Simulation summary

- AgLiS (Cmcm), (100) surface, 9.0 Å film: PBE0@PBE IP 6.17 eV
- ordered BiSbSe1.5Te1.5 (Cm, #8): MACE-MPA-0+D3(BJ) (machine-learned potential) G_VRH 15.19 GPa, aggregate Young's modulus Y (VRH) 39.18 GPa